TASK predicts that the neutral nitrogen interstitial in TiV₃C₂P₂ (space group #156) (calculated in a cell of 32 atoms) has an electronic DOS in a window of about ±0.4 eV centered on the Fermi energy of 0.402 states/eV per atom.

v2-sregTM predicts that the (0001) Nb₃C₂ surface (space group #167) (15.0 Å thick) has a WF of 4.78 eV.

HSE06 hybrid DFT gives a titanium substitutional on niobium (site 4 of 4) in MgNb₄O₁₀ (space group #1) (1 out of 8) a theoretical width of the largest electronic gap close to EF of 2.823 eV and a theoretical energy gap between occupied and unoccupied states of 0.000 eV.

HSE06 hybrid DFT predicts that an iridium substitutional on platinum in L12 PtNi₃ (1 out of 8) (remark: doubtful: it includes the strain energy of another functional's geometry) has a ΔE_sub of -1.40 eV.

DFT-LDA predicts that a neutral Ca vacancy in CaB2S4 (space group Cc) (42-atom cell, from the pure elements) (remark: doubtful: it includes the strain energy of another functional's geometry) has a formation enthalpy of 6.38 eV.

r²SCAN+SOC gives the (100) surface of Ca2HfO4 (space group Pbam) (14.2 Å film) an E_vac − E_VBM of 5.87 eV.

DFT (PBEsol) gives NaSr₃Sb₂H (space group #71) (remark: doubtful) a mh* (harmonic average over directions) of 0.243 mₑ.

HISS gives the (112̄0) Be₂HgZnTe₄ surface (space group #156) (8.3 Å thick) a theoretical min. direct gap of 2.748 eV.

PET-OMAD-S+D3(BJ) (machine-learned potential) predicts that a neutral tellurium-site vacancy (site 2 of 3) in a sheet of Sb₆STe₈ (30-atom supercell, elemental reference states) has a formation enthalpy of 1.60 eV.

r²SCAN+rVV10 gives a neutral Li interstitial in HMnNiO3 (space group Cmc21) (24-atom cell, from the pure elements) a formation enthalpy of -0.28 eV.

HSE06 hybrid DFT predicts that the (010) surface of VGaO3 (space group Cmcm) (12.1 Å film) (remark: not the ground state) has a surface energy of 0.84 J m⁻².

HSE06+D3 gives La₄PbGeI₄ (space group #12) a mixing enthalpy with respect to R3̄m La₂PbI₂ and R3̄m La₂GeI₂ of 7.117 meV/atom.

HSE03 gives the (100) LaNi₄Zn₂ surface (space group #139) (9.3 Å thick) a theoretical bandgap energy of 0.00 eV.

r2SCAN meta-GGA predicts that K2NaInSb2 (space group Cmce) has a theoretical width of the largest electronic gap close to EF of 1.047 eV and a theoretical energy gap between occupied and unoccupied states of 1.047 eV.

HSE06 hybrid DFT gives Zr₃Ta₄C₇ (space group #2) an electronic DOS in a window of about ±0.4 eV centered on the Fermi energy of 0.216 states/eV per atom.

DFT-LDA gives a freestanding sheet of AsSe₂ (space group #5) (1-layer-thick film) a conduction band minimum below the vacuum level of 3.80 eV.

r²SCAN+rVV10 gives the (010) surface of NiAu5Cu6 (space group Cmmm) (17.5 Å film) (remark: doubtful: it includes the strain energy of another functional's geometry) a surface energy of 1.61 J m⁻².

r²SCAN+SOC gives Fe substituting for Rh in MgRhPtAl (space group F-43m) (1 in 8) (remark: doubtful) an electronic DOS in a window of about ±0.4 eV centered on the Fermi energy of 0.315 states/eV per atom.

BEEF-vdW predicts that Al substituting for Ga in Ti3Zn2Ga (space group C2/m) (1 in 6) has an electronic DOS in a window of about ±0.4 eV centered on the Fermi energy of 0.920 states/eV per atom.

SevenNet-0 (machine-learned potential) gives NbIrPb (space group F-43m) an aggregate compressional wave velocity VP of 3.625 km s⁻¹, a speed of sound (shear waves, polycrystal) of 1.250 km s⁻¹ and a Debye temperature from elastic constants of 152.7 K.

r2SCAN meta-GGA predicts that Pd3CoPtNi7 (space group Pmm2) (remark: doubtful: the cell isn't fully relaxed) has a cell volume per atom of 12.3 A^3/atom.

DFT (PBEsol) gives a neutral oxygen interstitial in BaYCuNiO₅ (space group #99) (calculated in a cell of 36 atoms) an electronic DOS in a window of about ±0.4 eV centered on the Fermi energy of 0.373 states/eV per atom.

HSE06 hybrid DFT gives the (100) Na₂CdTiO₄ surface (space group #82) (10.2 Å thick) a conduction band minimum below the vacuum level of 3.11 eV.

r2SCAN meta-GGA predicts that MgZn₃STe₃ (space group #38) has a bulk modulus K of 49 GPa.